PBEsol+DMFT gives a S-for-N substitution (site 5 of 5) in CN₅V₂W₄ (#156) (x_S = 5%) a maximum long-time d-shell magnetic moment in the paramagnetic phase of 0.116 Bohr magnetons and a maximum equal-time d-shell moment of 1.712 Bohr magnetons.
PBEsol+D3 gives the (110) surface of Be₂SeTe (#122) (d_slab = 7.6 Å) an E_vac − E_CBM of 3.60 eV.
DFT-PBEsol gives a (010) film of MnIr5 (about 11 Å thick, with Co for the outermost Ir) an average DOS within approximately ±0.2 eV of the Fermi level of 1.540 states/eV per atom, a spin polarization P close to the Fermi level of -15.13 % and a largest local magnetic moment (spin contribution) of 2.010 Bohr magnetons.
r²SCAN-L predicts that Al₂GeMn (#63) (remark: doubtful: it includes the strain energy of another functional's geometry) has a ΔH_f of -0.17 eV atom⁻¹.